First-principles data

We ran PBEsol on monoclinic PbGeI4 in C2/m and found that its conduction-band effective mass is 0.44 m₀.

When orthorhombic TiSiO4 in Pnc2 is calculated with SevenNet-l3i5 (machine-learned potential) (remark: without LO-TO splitting), the highest-frequency Γ mode without LO–TO splitting is 819 1/cm.

When tetragonal ZnPtAg2 in P4/mmm is calculated with PBEsol, the calculated density is 12.75 g cm⁻³, the average nearest-neighbor distance is 2.721 angstrom, the lattice parameter along the a axis is 3.295 angstrom, the c-axis lattice parameter is 5.712 angstrom and the mean distance d_avg of the 10 nearest atoms from the Ag site is 2.758 angstrom.

We ran SevenNet-0 (machine-learned potential) on zinc-blende CdTe in F-43m (+4.5% shear strain between [110] and [001]) and found that its E_strained − E_unstrained is 3.146 meV per atom and its τ_shear is 0.611 GPa.